{"formula": "Hf₅Ge₃", "sg": "P6₃/mcm, hexagonal", "case": "Cr dopant on a Ge site (Cr(Ge)), 1 in every 12 substituted", "xc": "DFT-HSE06", "density of states within about 0.4 eV of the Fermi level [states/eV per atom]": 0.404}
{"formula": "MoRhPt", "sg": "I4mm, tetragonal", "case": "(110) face, t_film = 3.9 Å", "xc": "DFT-HSE06", "remark": "doubtful: it includes the strain energy of another functional's geometry", "surface energy [J/m2]": 2.6}
{"formula": "Zr₂TiSn₂Se₁₀", "sg": "P3m1, trigonal", "case": "neutral Se vacancy (V(Se)) (site 7 of 10), 45 atoms/cell", "xc": "HISS", "calculated widest gap near the Fermi level [eV]": 1.014, "calculated gap between filled and empty levels [eV]": 1.014}
{"formula": "ordered La₄As₂.₅P₀.₅", "sg": "I-4, tetragonal", "xc": "r2SCAN+SOC", "density of states within about 0.4 eV of the Fermi level [states/eV per atom]": 0.840}
{"formula": "YbNi4P2", "sg": "P42/mnm", "xc": "DFT-HSE06", "density of states within about 0.4 eV of the Fermi level [states/eV per atom]": 0.510}
{"formula": "HfNb₂TiO₈", "sg": "Cmm2, orthorhombic", "case": "Pd dopant on a Ti site (Pd(Ti)), 1 in every 4 substituted", "xc": "DFT-HSE06", "density of states within about 0.4 eV of the Fermi level [states/eV per atom]": 0.055, "spin polarisation near the Fermi level [%]": 83.99, "net spin moment of the cell [μB]": 4, "largest spin moment on one atom [μB]": 0.776}
{"formula": "YIn₃N₄", "sg": "Pm-3m, cubic", "case": "neutral In-on-Y antisite defect (In(Y)), 32-atom supercell, referenced to the pure elements", "xc": "DFT-PBEsol", "formation energy [eV]": 3.5}
{"formula": "ThPo₂Br₂", "sg": "C2/m, monoclinic", "xc": "DFT-r2SCAN", "volume [Å³/atom]": 39}
{"formula": "Sr₂AuSb", "sg": "Fm-3m, cubic", "case": "neutral Au vacancy (V(Au)), 32 atoms/cell", "xc": "DFT-r2SCAN", "mean outward shift of the defect site's first shell of neighbours [Å]": 0.054, "largest shift of a host atom [Å]": 0.055}
{"formula": "CdHg2Se3", "sg": "Cmc21", "xc": "DFT-r2SCAN", "mean distance from Hg to its 4 nearest neighbours [Å]": 2.682}
{"formula": "Sr2HfTe4", "sg": "Pbam", "xc": "DFT-HSE06", "volume [Å³/atom]": 35}
{"formula": "ScCu₅Sn₂", "sg": "P4/mmm, tetragonal", "case": "Y dopant on a Sc site (Y(Sc)), 1 in every 4 substituted", "xc": "SevenNet-l3i5 (machine-learned potential)", "substitution energy [eV]": 0.0}
{"formula": "LaRh₂", "sg": "P6₃/mmc, hexagonal", "case": "(10-10) face, t_film = 4.6 Å", "xc": "rev-vdW-DF2", "work function [eV]": 2.9}
{"formula": "ScNbBi", "sg": "Fmmm", "xc": "DFT-r2SCAN", "lattice constant a [Å]": 5.904, "lattice constant b [Å]": 5.905, "lattice constant c [Å]": 15.38, "density [g/cm³]": 8.595, "mean distance to the nearest neighbour [Å]": 2.961, "mean distance from Bi to its 9 nearest neighbours [Å]": 2.999}
{"formula": "CaPtAs", "sg": "P-6m2", "case": "(11-20) surface, 4.2 Å film", "xc": "DFT (LDA)", "remark": "doubtful: it includes the strain energy of another functional's geometry", "surface energy [J/m2]": 1.1}
{"formula": "TaIrCu₂Ni₂", "sg": "Imm2, orthorhombic", "xc": "DFT-r2SCAN", "volume [Å³/atom]": 12}
{"formula": "PtSn₂", "sg": "P2₁/c, monoclinic", "case": "(010) face, t_film = 13.1 Å", "xc": "DFT-PBEsol", "surface energy [J/m2]": 0.9}
{"formula": "La₂AgF₈", "sg": "C2/m, monoclinic", "case": "(010) face, t_film = 16.9 Å", "xc": "DFT-HSE06", "calculated band gap [eV]": 0.0}
{"formula": "BaPd3Ga4", "sg": "P4/mmm", "case": "neutral Ba interstitial, 32-atom cell, from the pure elements", "xc": "optB88-vdW", "remark": "doubtful: it includes the strain energy of another functional's geometry", "formation energy [eV]": 3.0}
{"formula": "RhCu2Zn5", "sg": "C2/m", "case": "neutral Rh vacancy, 32-atom cell, from the pure elements", "xc": "DFT-HSE06", "remark": "doubtful: it includes the strain energy of another functional's geometry", "formation energy [eV]": 2.0}
{"formula": "Hf₂CrN₃", "sg": "I4/mmm, tetragonal", "case": "(001) face, t_film = 6.6 Å", "xc": "r2SCAN+rVV10", "work function [eV]": 2.4}
{"formula": "Ga₄Al₄TeSe₇", "sg": "P3m1, trigonal", "case": "neutral Ga vacancy (V(Ga)) (site 1 of 4), 48-atom supercell, referenced to the pure elements", "xc": "rVV10", "formation energy [eV]": 1.3}
{"formula": "L12 VPd₃", "case": "(111) face, t_film = 11.1 Å", "xc": "DFT (LDA)", "net magnetic moment [μB/atom]": 0.3}
{"formula": "Ti₂Pd₅", "sg": "C2/c, monoclinic", "xc": "SevenNet-0 (machine-learned potential)", "lowest optical phonon at the zone centre (negative if imaginary) [cm⁻¹]": 53.21}